Within r2SCAN+rVV10, a neutral N vacancy (VN) in LaCa2N [P4/nmm, tetragonal] is found to have a change in net magnetic moment per vacancy of -1.53 μB.

A neutral O vacancy (VO) in wolframite-type MoMnO4 was studied in r2SCAN+U, where its change in net magnetic moment per vacancy equals 0.00 μB.

A neutral N vacancy (VN) in Hf3ScN4 [Cmmm, orthorhombic] was studied in r2SCAN, where its change in net magnetic moment per vacancy equals 0.00 μB.

A neutral Al vacancy (VAl) in AlNaPo2 [I4/mcm, tetragonal] was studied in r2SCAN+rVV10, where its change in net magnetic moment per vacancy equals 1.2 μB.

Within r2SCAN, a neutral O vacancy in Ho2HgO4 [C2/m] (remark: 4f moments left out) is found to have a change in net magnetic moment per vacancy of 0.00 μB.

Within r2SCAN+rVV10, a neutral Te vacancy (VTe) in SnCdCs2Te4 [I-42m, tetragonal] is found to have a change in net magnetic moment per vacancy of 0.00 μB.

A neutral Mo vacancy in Sc3MoO6 [R-3] was studied in r2SCAN+U, where its change in net magnetic moment per vacancy equals 2 μB.

A neutral O vacancy in AgBi5Nb4O18 [Cm] was studied in r2SCAN, where its change in net magnetic moment per vacancy equals 0.00 μB.

Within r2SCAN, a neutral N vacancy (VN) in Hf5N4 [C2/m, monoclinic] is found to have a change in net magnetic moment per vacancy of 0.00 μB.

Within r2SCAN, a neutral N vacancy in Ca2LaGeN [P4/mmm] is found to have a change in net magnetic moment per vacancy of 0.00 μB.

Within r2SCAN+rVV10, a neutral Cd vacancy (VCd) in Cd3Se2S [Cc, monoclinic] is found to have a change in net magnetic moment per vacancy of 0.00 μB.

A neutral Sn vacancy in Cs2SnSe3 [C2/m] was studied in r2SCAN+rVV10, where its change in net magnetic moment per vacancy equals 0.00 μB.

A neutral O vacancy (VO) in Ta5Ba2O9 [P4/mmm, tetragonal] was studied in r2SCAN, where its change in net magnetic moment per vacancy equals 0.99 μB.

A neutral Cu vacancy (VCu) in CdCuAgSiSe4 [Pc, monoclinic] was studied in r2SCAN, where its change in net magnetic moment per vacancy equals 0.00 μB.

Within r2SCAN, a neutral Ca vacancy (VCa) in CaLiAs [Pnma, orthorhombic] is found to have a change in net magnetic moment per vacancy of 0.00 μB.

Within r2SCAN, a neutral S vacancy (VS) in Zr4NaS8 [R-3m, rhombohedral] is found to have a change in net magnetic moment per vacancy of 0.00 μB.

A neutral O vacancy (VO) in Al4SrNa2Si4O16 [Iba2, orthorhombic] was studied in r2SCAN, where its change in net magnetic moment per vacancy equals 0.00 μB.

A neutral vanadium vacancy (Vac_V) in V4MgO10 [P-1, triclinic] was studied in r2SCAN+U, where its change in net magnetic moment per vacancy equals -5 μB.

Within r2SCAN+rVV10, a neutral O vacancy (VO) in Zn2AgBO4 [I-42m, tetragonal] is found to have a change in net magnetic moment per vacancy of 0.00 μB.

Within r2SCAN, a neutral Se vacancy (VSe) in Pd3Rb2Se4 [Fddd, orthorhombic] is found to have a change in net magnetic moment per vacancy of 0.00 μB.

A neutral Ag vacancy (VAg) in kesterite SnZnAg2Te4 was studied in r2SCAN+rVV10, where its change in net magnetic moment per vacancy equals 0.00 μB.

A neutral N vacancy in ThTaN3 [Pnma] was studied in r2SCAN, where its change in net magnetic moment per vacancy equals 0.00 μB.

A neutral Mg vacancy in MgHgTe2 [I-42d] was studied in r2SCAN+rVV10, where its change in net magnetic moment per vacancy equals 0.00 μB.

A neutral Si vacancy in Ge3Si [P-4m2] was studied in r2SCAN, where its change in net magnetic moment per vacancy equals 0.00 μB.